Calculated properties

Q: What does transition-state theory on optB88-vdW//r2SCAN+rVV10 (no better than guessing on published processes) give for the initial uptake of bis(cyclopentadienyl)ruthenium with no inhibitor on bare Ru(0001) versus dried amorphous SiO2, with strained, exposed Si and 1.4 free OH per nm² (gas-phase precursor at a pressure of 10 Pa) (remark: r2SCAN+rVV10 missed its lab check on sticking probabilities; first steps on ideal surfaces, not a film's selectivity; one patch of a glass that a learned potential made; the limits are for a further step that takes 1 s or no time; the slab has a lower form; this approach missed its lab check on selectivity; uptake on Ru(0001) may be too high)?
A: The lower limit of log10 of the uptake rate on Ru(0001) over that on dried SiO2 (150 °C) is 5.2, the lower limit of log10 of the uptake rate on Ru(0001) over that on dried SiO2 (250 °C) is 5.0, the lower limit of log10 of the uptake rate on Ru(0001) over that on dried SiO2 (350 °C) is 4.9, the upper limit of log10 of the uptake rate on Ru(0001) over that on dried SiO2 (150 °C) is 14.4, the upper limit of log10 of the uptake rate on Ru(0001) over that on dried SiO2 (250 °C) is 14.6 and the upper limit of log10 of the uptake rate on Ru(0001) over that on dried SiO2 (350 °C) is 12.2.